First-principles data

Crystal	Space group	Functional	Energy of formation [eV/atom]	expt.
trigonal ThIrP	P3m1	DFT-PBEsol	-1.27	-
rhombohedral CsAgH<sub>2</sub>	R-3m	r2SCAN+rVV10	-0.04	-
La5DyAl2	Pmmn	DFT (r2SCAN)	-0.24	-
Cs2Cu3InS4	C222	DFT (r2SCAN)	-0.78	-
tetragonal MgPo<sub>6</sub>Te<sub>2</sub>	P4/nmm	DFT (r2SCAN)	-0.17	-
ZrCu5	F-43m	DFT (r2SCAN)	-0.14	-
orthorhombic Li<sub>2</sub>CdF<sub>4</sub>	Cmmm	DFT (r2SCAN)	-2.81	-
hexagonal CsLaHg<sub>4</sub>	P6/mmm	DFT (r2SCAN)	-0.43	-
rhombohedral LiBaSn<sub>3</sub>	R-3m	DFT (r2SCAN)	-0.52	-
trigonal Fe<sub>2</sub>Si	P-3m1	DFT (r2SCAN)	-0.21	Fe2Si (phase not stated): formation enthalpy -77.9 kJ/mol, or -0.269 eV/atom
tetragonal Hf<sub>2</sub>Au<sub>2</sub>GaAl	P-4m2	hybrid DFT (HSE06)	-0.57	-
Ba2Pb	Pnma	DFT (r2SCAN)	-0.74	formation enthalpy -201 kJ/mol
trigonal AlGeTe<sub>3</sub>	P-3m1	r2SCAN+D4	-0.18	-
BaLaAgCl6	P-6, hexagonal	DFT-PBEsol	-2.08	-
orthorhombic CdP<sub>2</sub>	-	DFT (r2SCAN)	-0.20	-
tetragonal ThSbTe	P4/nmm	r2SCAN+rVV10	-1.23	-
orthorhombic La<sub>3</sub>AlP	Cmcm	DFT (r2SCAN)	-0.83	-
monoclinic Rb<sub>2</sub>Se<sub>5</sub>	C2/m	r2SCAN+rVV10	-0.71	-
orthorhombic CsSnI<sub>3</sub>	Pmmm	DFT (r2SCAN)	-1.01	-
tetragonal Sr<sub>2</sub>MgMoN<sub>4</sub>	I-4	DFT (r2SCAN)	-1.00	-
trigonal Li<sub>2</sub>SrSiO<sub>4</sub>	P3<sub>1</sub>21	BEEF-vdW	-2.73	-
rhombohedral KF<sub>3</sub>	R-3m	DFT (r2SCAN)	-1.56	-
rhombohedral Hg<sub>2</sub>Cd(TeO<sub>3</sub>)<sub>2</sub>	R3	DFT (r2SCAN)	-0.84	-
orthorhombic ZrGe	Cmcm	DFT (r2SCAN)	-0.83	-